{"compound": "InGaSb2", "space_group": "P3m1, No. 156", "method": "DFT-PBEsol", "lowest optical phonon frequency at Γ (imaginary shown as negative) [1/cm]": 29.20}
{"compound": "V3Al", "space_group": "Pm-3n", "system": "no spin", "method": "DFT-PBE", "average volume per atom [Å3/atom]": 14}
{"compound": "InAlO3", "space_group": "Pm-3m, No. 221", "method": "DFT-PBE", "electronic DOS in a window of about ±0.2 eV centered on the Fermi energy [states/eV per atom]": 0.268, "Hill shear modulus [GPa]": 80.76, "E_VRH [GPa]": 210.3, "elastic stiffness c11 [GPa]": 262.1, "elastic stiffness c12 [GPa]": 135.0, "elastic stiffness c44 [GPa]": 94.76}
{"compound": "GaN", "method": "DFT-PBEsol", "lowest optical phonon frequency at Γ (imaginary shown as negative) [1/cm]": 136.4, "average electronic part of the relative permittivity": 5.901, "n∞ (orientational average)": 2.429, "experiment": "electronic permittivity 5.35 (hexagonal, 298 K), refractive index 2.33 (hexagonal, at 1240 nm, at 1 eV)"}
{"compound": "Pt2Al3", "space_group": "P-3m1", "method": "DFT-r2SCAN", "average volume per atom [Å3/atom]": 16}
{"compound": "ZrCrFe", "space_group": "Amm2, No. 38", "method": "DFT-PBE", "formation energy [eV/atom]": -0.1}
{"compound": "Co4InBi", "space_group": "P-6m2, No. 187", "method": "MACE-MPA-0 (machine-learned potential)", "lowest optical phonon frequency at Γ (imaginary shown as negative) [1/cm]": -60.69}
{"compound": "Cs2AuAsI6", "space_group": "P4/mmm, No. 123", "system": "lattice parameters set to Cs2AuSbI6 values", "method": "DFT-PBEsol", "calculated energy gap [eV]": 0.0}